When a Ti atom (in C8H19O3Ti; bonded to 3 O, and to 2 O of the surface) of the adsorbed product of the step O-Ti(OtBu)3* + H2O → O-Ti(OH)(OtBu)2* + tBuOH (earlier: Ti(OtBu)4 binds at O-H and loses OtBu as tBuOH) on hydroxylated (001) surface of anatase TiO2 with 4.7 terminal OH groups per nm² (adsorbed at a surface density of 0.78 × 10¹⁴ per cm²) is calculated with HSE06 ΔSCF on r2SCAN+rVV10 geometries (remark: its lab check passed, but had no case like this; the real surface's full reconstruction is left out; its calibration, in a metal, may not carry over; the product may have lower forms; less sure for a transition metal in a compound), the EB(Ti 2p3/2) (adsorbate-free surface E_vac = 0, calibrated to one experimental line) is 463.12 eV.